First-principles data

| Formula | Case | Method | Remark | Result |
|---|---|---|---|---|
| bare Cu(111) surface | reaction Ru(tmm)(CO)3 → C7H5O3Ru* + H* (by C-H scission; Ru(tmm)(CO)3 = tricarbonyl(trimethylenemethane)ruthenium), lateral cell area: 0.88 nm² | rev-vdW-DF2//r2SCAN+rVV10 | r2SCAN+rVV10 missed its lab check on barriers | transition-state energy (relative to the separated reactants) 0.58 eV; largest barrier from a minimum on the path itself 1.11 eV |
| TiN (100), bare | reaction RuO4 → RuO3* + O* at a full inhibitor layer of methanethiol (bound by MeSH → CH3S* + ½ H2; 6.2 per nm²), lateral cell area: 1.78 nm² | rev-vdW-DF2//r2SCAN+rVV10 | not checked against measurements; from a constrained structure, not a true saddle; includes a rearrangement of the surface | transition-state energy (relative to the separated reactants) -4.09 eV; shift of the transition-state energy by the inhibitor (inhibited less uninhibited surface, each at its best site) 1.53 eV |
| bare W(110) surface | reaction MoCl5 → MoCl4* + Cl* at a full inhibitor layer of imidazole (bound by imidazole → C3H3N2* + ½ H2; 6.1 per nm²), lateral cell area: 1.48 nm² | rev-vdW-DF2//r2SCAN+rVV10 | not checked against measurements; the inhibitors move aside, over an unknown barrier | transition-state energy (relative to the separated reactants) -1.19 eV; shift of the transition-state energy by the inhibitor (inhibited less uninhibited surface, each at its best site) 4.95 eV |
| a-SiO2 with a surface OH coverage of 4.1 per nm² | reaction O-[C3H9Si]* + Mn(iPr-amd)2 → O-Mn(iPr-amd)* + [C3H9Si]iPr-amd (Mn(iPr-amd)2 = bis(N,N'-diisopropylacetamidinato)manganese) at a full inhibitor layer of (dimethylamino)trimethylsilane (bound by SiMe3(NMe2) + H* → SiC3H9* + C2H7N; 2.8 per nm²), lateral cell area: 1.45 nm² | ωB97M-V//r2SCAN+rVV10 | not checked against measurements; a higher saddle may lie on the way; an unconfirmed saddle; one patch of a glass that a learned potential made; the slab has a lower form | transition-state energy (relative to the separated reactants) 2.07 eV; activation barrier (from the adsorbed state) 3.14 eV |
| bare Ru(0001) | reaction [C8H17S]* + HfCl4 → Cl* + [C8H17S]HfCl3 at a full inhibitor layer of 1-octanethiol (bound by OctSH → C8H17S* + ½ H2; 5.7 per nm²), less one molecule per cell,, 1.57 nm² cell | rev-vdW-DF2//r2SCAN+rVV10 | not checked against measurements; from a constrained structure, not a true saddle; the products lie above the transition state; the reference layer relaxed to a lower form; the top may be a constrained point on the way into the layer | transition-state energy (relative to the separated reactants) 0.80 eV |
| a-HfO2 with a surface OH coverage of 6.7 per nm² | reaction [C5H7O2]* + Hf(MeCp)2Me2 → Me* + [C5H7O2]Hf(MeCp)2Me* (Hf(MeCp)2Me2 = dimethylbis(methylcyclopentadienyl)hafnium) at a full inhibitor layer of acetylacetone (enol) (bound by Hacac + OH* → C5H7O2* + H2O; 3.3 per nm²), less one molecule per cell,, lateral cell area: 1.19 nm² | HSE06-D3(BJ)//r2SCAN+rVV10 | not checked against measurements; an unconfirmed saddle; one patch of a glass that a learned potential made | transition-state energy (relative to the separated reactants) 1.31 eV; activation barrier (from the adsorbed state) 2.11 eV |
| a-Al2O3 with a surface OH coverage of 7.2 per nm² | reaction Mo(CO)6 → Mo(CO)5* + CO at a full inhibitor layer of trimethoxy(phenyl)silane (bound by SiPh(OMe)3 + H* → SiC8H11O2* + CH4O; 1.8 per nm²), lateral cell area: 1.11 nm² | rev-vdW-DF2//r2SCAN+rVV10 | not checked against measurements; one patch of a glass that a learned potential made; the slab has a lower form | transition-state energy (relative to the separated reactants) 1.55 eV; activation barrier (from the adsorbed state) 1.99 eV; reaction energy (from the separated reactants to the adsorbed products) 1.56 eV; reaction energy (from the separated reactants to the separated products) 1.06 eV |